Simulation summary

orthorhombic Ti2TaC3 (Pnma) / r²SCAN / formation energy: -0.9 eV per atom
Ti2GeC MAX phase (P63/mmc) / r²SCAN / net magnetic moment: 0.0 μB per atom
orthorhombic Ho2Ni2Al (Immm), (001) face / RPBE / adsorption energy of NH by RPBE: -0.69 eV / adsorption energy of NH2 by RPBE: -1.30 eV / adsorption energy of NH less that of NH2 by RPBE: 0.60 eV
rhombohedral Hf2VAl3 (R-3m) / GGA-PBEsol / bulk modulus: 131 GPa
ZrTa2C2 (Immm), (011) surface / r²SCAN+rVV10 / work function: 4.0 eV
HgCdAsBr (Pmma), (001) surface / r²SCAN+rVV10 / ionization potential: 5.9 eV
tetragonal CaPt2Zn2 (I4/mmm) / r²SCAN+rVV10 / shear modulus: 26 GPa / Young's modulus: 72 GPa
Ho3Co4Ga4 (I-43m), (321) surface, no spin / r²SCAN / surface energy: 1.7 J/m²
cubic Laves phase ScAl2 / r²SCAN+rVV10 / density: 3.06 g/cm³ / energy above competing phases: -51 meV/atom / cohesive energy: 4.43 eV/atom / states at Fermi level: 0.57 per eV per atom [measured: density 3.017 g/cm³ (X-ray density)]
rhombohedral Sr3GeN3 (R-3), (0001) face / r²SCAN / surface energy: 0.7 J/m²
Cs2TeSe2 (Cmc21) / an optimally tuned hybrid with spin-orbit coupling / calculated band gap: 2.1 eV
Mg3Zr5 (Pmm2) / r²SCAN / shear modulus: 28 GPa / Young's modulus: 73 GPa